Calculated properties

A neutral antimony monovacancy in tetragonal La$_2$Sb (space group P4/nmm, No. 129) (periodic cell with 24 atoms) was studied in DFT (LDA), where its DOS within ~0.4 eV of E$_F$ equals 1.419 states/eV per atom.

A cadmium substitutional on zinc in cubic ZnCo$_3$C (space group Pm$\bar{3}$m, No. 221) (Cd doping level: 12.5%) was studied in SOGGA, where its DOS within ~0.4 eV of E$_F$ equals 0.997 states/eV per atom, its spin polarisation near the Fermi level equals -28.53 %, its total magnetic moment per cell equals 8.108 Bohr magnetons and its largest on-site spin moment equals 0.372 Bohr magnetons.